Computed values

With r2SCAN+rVV10, we obtain for Sc (Fm-3m) a formation energy per atom of 0.07 eV atom⁻¹. With r²SCAN, we obtain for tetragonal BaLaO (P4/nmm) a formation energy per atom of -2.03 eV atom⁻¹. Calculations on rhombohedral Ba₂HgO₃ (R3̄m) with HSE yield a formation energy per atom of -1.95 eV atom⁻¹. Calculations on Bi7HgGe8Te20 (P3m1) (no spin) with r2SCAN+D4 yield a formation energy per atom of -0.13 eV atom⁻¹. Calculations on triclinic Ag₈Hg₁₆In₇PdSe₃₂ (P1) with r2SCAN+rVV10 yield a formation energy per atom of -0.31 eV atom⁻¹. Calculations on trigonal S₂SeTl₆ (P31m) with r2SCAN+rVV10 yield a formation energy per atom of -0.42 eV atom⁻¹. Calculations on orthorhombic InSbSe₃ (Cmc2₁) with r2SCAN+rVV10 yield a formation energy per atom of -0.47 eV atom⁻¹. With r²SCAN, we obtain for monoclinic N₆Ti₄Zr (C2/m) a formation energy per atom of -1.75 eV atom⁻¹. Calculations on monoclinic In₇La₃Pt₄ (C2/m) with r2SCAN+rVV10 yield a formation energy per atom of -0.88 eV atom⁻¹. Calculations on tetragonal S₄V₅ (I4/m) with LDA yield a formation energy per atom of -1.11 eV atom⁻¹. Calculations on cubic N₃OTi₃ (I4̄3m) with r²SCAN yield a formation energy per atom of -2.08 eV atom⁻¹. With HSEsol, we obtain for monoclinic Ge₈PSb₁₅Zn₈ (C2) a formation energy per atom of -0.05 eV atom⁻¹.